Simulation summary

Within optB88-vdW, the Ag_Sr defect in orthorhombic SrCuO₂ (1 of 8 replaced) is found to have a density of states N(E) averaged over approximately E_F ± 0.4 eV of 0.166 states/eV per atom.